With r2SCAN meta-GGA, we obtain for the (001) surface of Cr5Si3 (I4/mcm) a surface energy per unit area of 1.8 J m⁻².
Calculations on the (011) monoclinic BeCN2 surface (Cc) with r2SCAN meta-GGA yield a surface energy per unit area of 0.7 J m⁻².
Calculations on the (100) cubic Co7Ti surface (Fm-3m) with r2SCAN meta-GGA yield a surface energy per unit area of 2.4 J m⁻².
With r2SCAN+rVV10, we obtain for the (10-16) surface of MoAgAsS (P63mc) (remark: may be polar) a surface energy per unit area of 1.3 J m⁻².